First-principles data

an O vacancy with added S near the interface of amorphous SiO2 on amorphous InGaZnO4 (model 2), 1.3 Å into the amorphous InGaZnO4 from interface 2
functional: DFT (r2SCAN)
remark: one site in one model; a lower structure may be missing; the passivant doesn't stay bonded at the defect; an unsure charge correction; its depth differs with its charge; not checked against measurements
binding energy (positive if bound) relative to a free S atom (Fermi level at the VBM of amorphous InGaZnO4): 6.40 eV